{"formula": "HfO2", "sg": "Pca21, No. 29", "case": "yttrium-tantalum pair (Y_{Hf}–Ta_{Hf}), charge +1, spin 1/2, about C1 symmetry, nucleus: Ta with 7 O at 1.92 to 2.25 Å, part of the defect, 4.84 Å from the atom with the most spin", "xc": "HSE06", "remark": "the electron may be partly the host's own", "Voronoi atomic spin population ρ [electrons]": 0.000}
{"formula": "sinoite (Si2N2O)", "case": "manganese atom occupying a silicon lattice site, charge -2, spin 5/2, about C1 symmetry, nucleus: Si with 1 O at 1.64 Å and 3 N at 1.64 to 1.75 Å, 3.21 Å from the atom with the most spin", "xc": "DD-PBE0 on HSE06 geometries", "Voronoi atomic spin population ρ [electrons]": 0.011}
{"formula": "a-InGaZnO (In:Ga:Zn = 1:1:4)", "case": "O atom (bonded to 1 In and 3 Zn; 2.96 Å from the defect) at an O vacancy (charge 0; the missing O was bonded to 4 Zn; nearest metals Zn at 1.6 Å, Zn at 1.9 Å, Zn at 1.9 Å, Zn at 3.0 Å and In at 3.6 Å)", "xc": "r²SCAN", "remark": "such values missed their lab check; a learned potential made the glass", "¹⁷O NMR quadrupolar coupling parameter C_Q [MHz]": 1.62, "asymmetry parameter η of the electric field gradient tensor": 0.64}
{"formula": "wurtzite ZnS with Cd on 4.17% of the cation sites", "case": "stress-free, one quasi-random Zn46Cd2S48 cell, uniform polarization reversal through the layered hexagonal structure", "xc": "PBEsol", "remark": "not checked against measurements", "energy barrier for polarization reversal [meV per formula unit]": 334.8, "energy of the switched state relative to the initial state, with the dopant sites unchanged [meV per formula unit]": 0.0, "spontaneous polarization P_s (half the switched charge along c) [μC/cm²]": 63.9}
{"formula": "reconstructed β-Si3N4(0001) without any termination", "case": "one impact of a neutral 50 eV Ar atom, incident at 55° from the normal, on a line that passes 0.82 Å from N 0.5 Å below the top and 1.53 Å from Si 1.9 Å below the top, slab at 0 K, depths below the host's highest atom, negative above it", "xc": "r2SCAN molecular dynamics", "remark": "one trajectory, not a mean", "projectile KE after 115.5 fs [eV]": 4.31}
{"formula": "zinc-blende GaP", "case": "antimony atom occupying a gallium lattice site, in its lowest form at each charge", "xc": "DD-r2SCAN", "remark": "not checked against measurements", "diagonal component of the isotropic elastic dipole tensor, P_11 = P_22 = P_33 (charge state 0, positive for lattice expansion) [eV]": 10.3}
{"formula": "MoSi2", "sg": "I4/mmm", "case": "Cl trapped at a vacancy of Mo, Cl next to 5 Si, including the vacancy's formation, Cl taken from Cl2 gas, removed Mo referred to the pure element", "xc": "r²SCAN", "remark": "not checked against measurements; vacancy energies converge slowly with the cell's size in this crystal", "solution energy without ZPE correction [eV]": 6.43, "zero-point-corrected energy of solution ΔE_sol [eV]": 6.47}
{"formula": "gas-phase abstraction MoHCp(CO)3 + NH2 → MoCp(CO)3 + NH3", "xc": "ωB97X-D3(BJ)", "Mo Hirshfeld charge (first product) [e]": 0.32, "interatomic distance R(N-H) of the newly created bond in the second product [angstrom]": 1.01, "Mayer bond order of the second product's new nitrogen–hydrogen bond": 1.00, "q(N) (Hirshfeld, second product) [e]": -0.33}
{"formula": "Si2CN4", "sg": "Aea2, No. 41", "case": "interstitial tantalum atom", "xc": "HSE06", "remark": "a lower state may be missing; spin-orbit coupling matters here, and is left out; less sure for a partly filled d or f shell; a charge may not be stable; the host's gap may be too narrow; this method missed its lab check", "donor level (+/0) above E_v [eV]": 2.59, "donor level (+/0) below E_c [eV]": 3.19, "acceptor level (0/-) above E_v [eV]": 2.78, "acceptor level (0/-) below E_c [eV]": 3.00}
{"formula": "BN", "sg": "F-43m", "case": "Fe on B's site, charge 0, spin 5/2, about Td symmetry, nucleus: N with 3 B at 1.53 Å and 1 Fe at 1.81 Å, 1.81 Å from the atom with the most spin, mean of 4 alike", "xc": "DD-PBE0 on HSE06 geometries", "isotropic hyperfine parameter A_iso of ¹⁴N [MHz]": 2.03, "¹⁴N anisotropic hyperfine constant b (A∥ = a + 2b) [MHz]": 1.77, "¹⁴N nuclear quadrupole coupling constant [MHz]": -1.67, "Voronoi atomic spin population ρ [electrons]": 0.178}
{"formula": "α-Al2O3", "sg": "R-3c", "case": "interstitial F, charge +1, no free-carrier scattering, 1e20 defects/cm³", "xc": "HSE06 (partly with r2SCAN force constants) + T-matrix and Boltzmann transport", "remark": "the same calculation in r2SCAN missed its lab check on dopants that give free carriers; the defect's scattering is probably a little low", "⟨τ_ph-def⁻¹⟩ at 2 THz [ns⁻¹]": 2.8, "⟨τ_ph-def⁻¹⟩ at 3 THz [ns⁻¹]": 24, "⟨τ_ph-def⁻¹⟩ at 4 THz [ns⁻¹]": 200, "⟨τ_ph-def⁻¹⟩ at 6 THz [ns⁻¹]": 140, "⟨τ_ph-def⁻¹⟩ at 8 THz [ns⁻¹]": 130, "⟨τ_ph-def⁻¹⟩ at 12 THz [ns⁻¹]": 150}
{"formula": "N/Ti5Si3(0001) with Si/Ti termination, N present as an atomic layer", "case": "4.2 N atoms/nm²", "xc": "r2SCAN+rVV10 on rescaled rev-vdW-DF2 geometries", "remark": "the same calculation in rev-vdW-DF2 missed its lab check on pure metals; the slab may have a lower magnetic state; metastable, as a structure with one of the layer's atoms under the surface lies lower", "average binding energy per N with μ_N = E(NH3, g) − (3/2) E(H2, g), negative if exothermic [eV]": -0.86}